First-principles data

Calculations on a Na–Na defect pair (Na_Cu–Na_Cu) in cuprite dicopper oxide (defect charge of 0) with r2SCAN (remark: such values missed their lab check, which had only other elements) yield an initial-state Cu 2p binding-energy shift from the perfect crystal (one atom 4.7 Å from the defect's centre) of -0.50 eV, an initial-state Cu 2p binding-energy shift from the perfect crystal (mean over 2 atoms 5.8 Å from the defect's centre) of 0.23 eV and an initial-state Cu 2p binding-energy shift from the perfect crystal (one atom 7.1 Å from the defect's centre) of 0.41 eV.